Simulation summary

[ωB97X-D3(BJ)] an intermediate of the gas-phase ligand exchange MoCp2Cl2 + AlH3 → MoHCpCl2 + AlH2Cp, singlet, with both the old and the new bonds: Mo-C distance (bond that the reaction breaks) = 2.37 Å, Mo-C Mayer bond order (bond that the reaction breaks) = 1.13, Al-H distance (bond that the reaction breaks) = 1.68 Å, Al-H Mayer bond order (bond that the reaction breaks) = 0.40, Mo-H distance (bond that the reaction forms) = 1.73 Å, Mo-H Mayer bond order (bond that the reaction forms) = 0.54